First-principles data

monoclinic HfO2 [P21/c], Mn on Hf's site, charge -2, spin 5/2, about C1 symmetry
functional: DFT-HSE06
net spin on all the Hf atoms: 0.03 electrons
net spin on all the Mn atoms: 4.66 electrons
net spin on all the O atoms: 0.30 electrons

ordered Hf0.5Zr0.5O2 [Pc, no. 7], pair made of an oxygen monovacancy and an oxygen monovacancy, polar orthorhombic phase, Hf and Zr in alternate (001) planes, charge +1, spin 1/2, on the O site with 1 Hf and 2 Zr at a mean 2.11 Å and the O site with 2 Hf and 2 Zr at a mean 2.19 Å, about C1 symmetry
functional: r²SCAN on HSE06 geometries
net spin on all the Hf atoms: 0.22 electrons
net spin on all the O atoms: 0.35 electrons
net spin on all the Zr atoms: 0.43 electrons

HfSiO4 [I41/amd], vacancy of O next to a vacancy of O, charge -1, spin 1/2, about C1 symmetry
functional: DFT-HSE06
remark: this charge is never the stable one
net spin on all the Hf atoms: 0.54 electrons
net spin on all the O atoms: 0.26 electrons
net spin on all the Si atoms: 0.20 electrons

alpha-quartz silicon dioxide [P3221, no. 154], pair made of a hafnium dopant on a silicon site and an oxygen monovacancy, spin-1/2 center with charge +1 and roughly C1 symmetry
functional: DFT-HSE06
remark: this charge is never the stable one
net spin on all the Hf atoms: 0.29 electrons
net spin on all the O atoms: 0.27 electrons
net spin on all the Si atoms: 0.45 electrons